First-principles data

1. diffusion of the Si vacancy along the coincidence interface of tetragonal WSi2(110) with Si-terminated 3C-SiC(111), 4:9 lattice match, 0.2° rotation, strains of -1.7% and -2.5% in SiC: r2SCAN meta-GGA (remark: this method missed its lab check; an idealized interface) migration barrier in the easiest direction minus the bulk's, plus the segregation energy 0.15 eV
2. diffusion of the Si self-interstitial along the (103)[010] symmetric tilt grain boundary in C11b WSi2: r2SCAN meta-GGA (remark: not checked against measurements) migration barrier in the easiest direction minus the bulk's, plus the segregation energy -1.01 eV
3. diffusion of the Si self-interstitial along the coincidence interface of tetragonal WSi2(110) with Ta-terminated WC-type TaN(0001), 4:9 lattice match, 0.2° rotation, strains of 3.1% and 2.3% in TaN: GGA-PBEsol (remark: the same calculation in r2SCAN missed its lab check; an idealized interface) migration barrier in the easiest direction minus the bulk's, plus the segregation energy -2.21 eV
4. migration of interstitial N along the Σ3 (112) symmetric tilt grain boundary about [1-10] in CsCl-structured IrAl: GGA-PBEsol (remark: not checked against measurements) migration barrier in the easiest direction minus the bulk's, plus the segregation energy -0.98 eV